DFT results

Task: estimate the r2SCAN with HSE06 band edges result for niobium substituting for carbon in CN4Si2 (space group Aea2, no. 41) (remark: the carriers may be the host's own; a charge may not be stable; this method missed its lab check).
Answer: q_min (lowest stable charge state) -3 e

Task: estimate the r2SCAN with HSE06 band edges result for an argon interstitial in HfO4Zr (space group P2_1, no. 4) (ordered alloy) (remark: the carriers may be the host's own; a lower state may be missing; a further charge may be stable).
Answer: q_min (lowest stable charge state) 0.00 e